{"compound": "P-3m1 Sb2Te(0001) deposited on Im-3m W(111), fit 2", "method": "r2SCAN+rVV10", "ideal work of separation [J/m^2]": 2.86, "closest atomic contact across the interface [Å]": 2.78, "interfacial contact potential [eV]": 0.446}